With HSE06 ΔSCF on r2SCAN geometries, we obtain for an O atom (of a hydroxyl; neighbours Zn at 1.97 Å (which has 4 O), Zn at 2.05 Å (4 O), Zn at 2.06 Å (4 O); H at 0.980 Å; 0.98 Å from the defect) at interstitial H (charge -1; as a hydroxyl; nearest metals Zn at 2.5 Å, Zn at 2.6 Å, Zn at 2.7 Å, Zn at 3.0 Å and Zn at 3.0 Å) in amorphous Ga-Zn mixed oxide with a molar Ga-to-Zn ratio of 1:5 (remark: a learned potential made the glass; it may ionize in a larger cell; metals trap two of the electrons, and in HSE06 such forms are almost never as stable as charge +1; without the cell's charged background, about 0.2 eV higher per unit of positive charge) a ΔBE(O 1s) relative to the O mean in the defect-free film of 1.52 eV. With harmonic transition-state theory on r2SCAN+rVV10//rev-vdW-DF2, we obtain for the reaction Ni(acac)* + H* → Ni* + Hacac* on Ni/Si-terminated NiSi(111) (Hacac: acetylacetone (enol), acac: acetylacetonate) (remark: the same calculation in rev-vdW-DF2 missed its lab check on barriers; the barrier may be far too high, as the path may not begin at the reactant's lowest pose) a lg(kf/s⁻¹) at 200 °C, site-normalised, unit coverages of -4.5, a lg(kf/s⁻¹) at 300 °C, site-normalised, unit coverages of -1.1, a lg(kf/s⁻¹) at 400 °C, site-normalised, unit coverages of 1.2 and a common logarithm of the rate constant of the back reaction in s⁻¹ per site, at 300 °C and unit coverages of 7.4. Calculations on an O atom (bonded to 3 In and 1 Zn at 1.98 to 2.47 Å) in amorphous In-Zn mixed oxide with a molar In-to-Zn ratio of 2:1 (quenched, defect-free, sample ID 2) with HSE06 on r2SCAN geometries (remark: such values missed their lab check; a learned potential made the glass) yield an oxygen-17 quadrupolar coupling C_Q of 1.19 MHz. Calculations on an F atom (bonded to C; one of 6 alike) of intact adsorbed hexafluoroacetylacetone (enol) on RuAl(110) (clean surface) (adsorption density 1.00 nm⁻²) with r2SCAN ΔSCF on r2SCAN+rVV10 geometries (remark: its lab check passed, but had no case like this) yield a F 1s core-level binding energy (CLBE, Fermi-level reference, aligned to one measured peak) of 687.46 eV.